Calculated properties

HfNiO₆Tl₂ (space group R3) / r²SCAN+U / total magnetic moment per atom: 0.0 Bohr magnetons per atom
AsLa₃O₃ (space group C2/m) / DFT (r2SCAN) / valence-band separation Ev1 − Ev2: 0.04 eV